Computed values

We ran DSH on a neutral O interstitial in MgGa2SnN4 (Pm) (32-atom cell) and found that its calculated largest spacing between adjacent energy levels near the Fermi level is 2.691 eV and its calculated energy separation between the highest filled and lowest empty states is 2.691 eV.
We ran HSEsol on the (100) surface plane of TiWO₄ (P2₁2₁2) (9.3 Å thin film) and found that its calculated Eg is 0.87 eV.
We ran PET-OMat-S+D3(BJ) (machine-learned potential) on AuK₅Cl₄ (C2/m) and found that its lowest Γ-point phonon frequency excluding acoustic modes (imaginary reported as negative) is 38.97 cm⁻¹.
When Hg₃BeS₄ (P4̄3m) is calculated with HSE12, the electron effective mass is 0.16 m_e.
When the (11-20) surface of NiAs-type AlP (P63/mmc) (8.9 Å film) is calculated with PBEsol, the DOS near EF (about ±0.4 eV) is 0.218 states/eV per atom.
When a sheet of VSnPt2Se8 (C2/m) (1 layer) is calculated with HSE06, the net magnetization is 0.08 μB/atom.
When Zr₆Hf₂AsP₇ (P4/mmm) (widely separated impurity pair) is calculated with optB88-vdW, the DOS near EF (about ±0.4 eV) is 0.448 states/eV per atom.
We ran PET-MAD-S 1.6 (machine-learned potential) on a neutral Nb-on-Rh antisite in Nb2RhAl3 (P63/mmc) (36-atom cell, from the pure elements) and found that its energy of formation is 2.59 eV.
When LaY5Bi6 (C2/m) is calculated with HISS, the DOS near EF (about ±0.4 eV) is 0.085 states/eV per atom.
We ran HSE06 on Ga₈NAs₇ (R3) and found that its calculated energy separation between the highest filled and lowest empty states is 0.000 eV.
We ran HSE06 on the point defect Al_Mo in powellite (MoCaO₄) (doped with 25% aluminum) and found that its lattice parameter along the a axis is 5.226 Å, its c lattice constant is 11.52 Å, its average bond length at the dopant site (4 nearest neighbors) is 1.768 Å and its volumetric strain based on volume per atom is 0.011 %.
We ran BEEF-vdW on the neutral point defect V_Pd (next to 4 Mg and 8 Pd) in Pd₆NbMg (P4/mmm) (32-atom simulation cell, with respect to the elemental phases) (remark: doubtful: it includes the strain energy of another functional's geometry) and found that its energy of formation is 1.47 eV.
We ran PBEsol+D3(BJ) on the (112̄0) surface plane of Zn₂Cd₃S₂Se₃ (R3m) (8.2 Å thin film) and found that its electron affinity χ is 4.08 eV.
When the (010) surface plane of Ti₂Hf₃C₂N₃ (Imm2) (4.5 Å thin film) is calculated with PBEsol, the surface energy σ is 1.83 J/m².
When the neutral point defect V_Nb (next to 4 Nb and 4 W) in Mo₂WNb₃ (Cmmm) (24-atom simulation cell, with respect to the elemental phases) is calculated with PBEsol, the energy of formation is 3.73 eV.
When CoIr₃Ru (C2/m) is calculated with vdW-DF2, the net magnetization is 0.35 μB/atom.